Simulation summary

A B atom occupying a C lattice site (BC) in 3C-silicon carbide (F4̄3m, no. 216) (3C polytype, charge +1, spin 1, about C3v symmetry, nucleus: C with 4 Si at 1.88 to 1.90 Å, 3.09 Å from the atom with the most spin, mean of 6 alike) was studied in DD-PBE0 on HSE06 geometries (remark: the ground state is unsure), where its carbon-13 contact hyperfine coupling equals 5.22 MHz, its ¹³C anisotropic hyperfine parameter b (A∥ = a + 2b) equals 3.87 MHz and its Voronoi atomic spin population ρ equals 0.079 electrons.